Simulation summary

With DFT-r2SCAN, we obtain for W$_2$Si in I4/mcm, no. 140 a net magnetic moment μ of 0.00 μB per atom.
Calculations on AcNiSn$_3$ in Cmmm, no. 65 with DFT-r2SCAN yield a net magnetic moment μ of 0.00 μB per atom.
With DFT-r2SCAN, we obtain for Sr$_2$CaCl$_6$ in P-62m, no. 189 a net magnetic moment μ of 0.00 μB per atom.
With HSE06+D3, we obtain for NaCl-type potassium hydride a net magnetic moment μ of 0.00 μB per atom.
Calculations on chalcopyrite cadmium silicon arsenide in I-42d, no. 122 with DFT-HSE06 yield a net magnetic moment μ of 0.00 μB per atom.
Calculations on Na$_3$MgIn$_4$ in P4/mmm, no. 123 with DFT-r2SCAN yield a net magnetic moment μ of 0.00 μB per atom.
With r²SCAN+rVV10, we obtain for Li$_2$ZnSb in F-43m, no. 216 a net magnetic moment μ of 0.00 μB per atom.
Calculations on NbMoH4 in P4/mmm with DFT-r2SCAN yield a net magnetic moment μ of 0.00 μB per atom.
With DFT-r2SCAN, we obtain for lead bromide in P4$_2$/mnm, no. 136 a net magnetic moment μ of 0.00 μB per atom.
Calculations on Rb$_2$BiH in Cmcm, no. 63 with DFT-r2SCAN yield a net magnetic moment μ of 0.00 μB per atom.
Calculations on RaAuO$_2$ in P4/mmm, no. 123 with r²SCAN+rVV10 yield a net magnetic moment μ of 0.00 μB per atom.
Calculations on CsSrBiCl$_6$ in P312, no. 149 with r²SCAN+rVV10 yield a net magnetic moment μ of 0.00 μB per atom.